Computed values

r2SCAN+rVV10 predicts that the (100) surface of Li7VAs4 (space group C2/c) has an ionization energy of 3.8 eV.
r2SCAN+U+rVV10 gives the La$_{3}$TiO$_{6}$ (110) surface (space group Cmc2$_{1}$) an ionization energy of 2.5 eV.
r²SCAN predicts that the MgAl$_{2}$SiP$_{4}$ (102) surface (space group I$\bar{4}$2m) has an ionization energy of 5.8 eV.
r²SCAN predicts that the rhenium(VII) oxide (10$\bar{1}$1) surface (space group R$\bar{3}$) has an ionization energy of 9.2 eV.
r²SCAN gives the (001) surface of BaSr3Te2Se2 (space group P4/nmm) an ionization energy of 3.8 eV.
r2SCAN+rVV10 gives the (11-20) surface of Cd5Se4S (space group P3m1) an ionization energy of 6.1 eV.
r2SCAN+rVV10 gives the Nb$_{2}$WO$_{8}$ (001) surface (space group P2$_{1}$/m) an ionization energy of 8.6 eV.
r2SCAN+rVV10 gives the (01-12) surface of Ca3TeSe2 (space group P-3m1) an ionization energy of 4.6 eV.
r²SCAN gives the CsMg$_{4}$P$_{3}$ (001) surface (space group P4/mmm) an ionization energy of 2.5 eV.
r2SCAN+rVV10 gives the InSe$_{2}$ (001) surface (space group C2/m) an ionization energy of 5.9 eV.
r2SCAN+rVV10 predicts that the (001) surface of Cs2ZnSe2 (space group I4/mmm) has an ionization energy of 4.0 eV.
r2SCAN+rVV10 predicts that the MgCdTe$_{2}$ (112) surface (space group P$\bar{4}$m2) has an ionization energy of 5.8 eV.
r2SCAN+rVV10 predicts that the (11-20) surface of (SF6)(F2) (space group R-3) has an ionization energy of 9.9 eV.
r2SCAN+rVV10 predicts that the Na$_{2}$Si$_{2}$Se$_{5}$ (110) surface (space group Cmcm) has an ionization energy of 5.4 eV.
r²SCAN predicts that the K$_{4}$BaO(CN$_{2}$)$_{2}$ (010) surface (space group C2/m) has an ionization energy of 3.6 eV.
r²SCAN predicts that the BaTiSiO$_{5}$ (001) surface (space group P2$_{1}$/c) has an ionization energy of 6.2 eV.
r²SCAN predicts that the (100) surface of AcTaO4 (space group P21/c) has an ionization energy of 6.8 eV.
r²SCAN gives the (001) surface of RbBaCaH3S (space group P4/nmm) an ionization energy of 3.9 eV.
r²SCAN predicts that the Ga$_{3}$BAs$_{4}$ (102) surface (space group I$\bar{4}$2m) has an ionization energy of 5.1 eV.
r²SCAN predicts that the α′-gallium(III) sulfide (010) surface (space group Cc) has an ionization energy of 6.3 eV.
r²SCAN gives the KInO$_{2}$ (100) surface (space group Pna2$_{1}$) an ionization energy of 4.5 eV.
r2SCAN+rVV10 predicts that the boron nitride (010) surface (space group Fmm2) has an ionization energy of 6.0 eV.
r²SCAN predicts that the (010) surface of Mg2SnSeI4 (space group Cmcm) has an ionization energy of 5.5 eV.
r2SCAN+U gives the MnVO$_{2}$ (10$\bar{1}$4) surface (space group R$\bar{3}$m) an ionization energy of 2.5 eV.